At the PBE with saddles level, Cu(0.2% Ta) alloy with 200 nm grains separated by Σ5(100) twist boundaries shows a solute concentration in the grain interior of 0.165 at%, a segregation energy (E_segr) of -0.570 eV and a log10 of the time-to-failure (TTF) in h of 4.13.